Calculated properties

NbN (P-62m, #189), (10-11) facet / r2SCAN / surface formation energy 2.42 J/m^2
Ba5In2Sb6 (Pbam, #55) / r2SCAN+rVV10 / K0 34 GPa
Hg3Br2 (Fdd2, #43) / r2SCAN+D4 / heat of formation -0.35 eV/atom
CuAlGeTe4 (I-4, #82), (112) facet / r2SCAN (remark: may be polar) / surface formation energy 0.44 J/m^2